Calculated properties

Formula  Symmetry  Functional  Average Bader charge of Tl [e]  Average Bader charge of Ag [e]  Average Bader charge of Np [e]  Average Bader charge of S [e]
Tl2AgNp3S8  Cm  r2SCAN+rVV10  0.66  0.55  2.03  -0.99